DFT results

r2SCAN, with a whole hole run on NH4MgF3 (P-4m2, no. 115) finished: N K-edge XANES first-peak cross section (full core hole) = 7.084 Mb, N K-edge first-peak energy with a full core hole = 406.1 eV, N K-edge energy at the first inflection point (full core hole) = 405.6 eV, position of the nitrogen K-edge absorption maximum in the full core-hole (FCH) approximation = 406.1 eV